Calculated properties

formula, space group, system, theory, average DOS within approximately ±0.2 eV of the Fermi level [states/eV per atom]
Zn₂HfMg, No. 225, "(110) slab, d_slab = 4.6 Å", DFT-HSE06, 0.670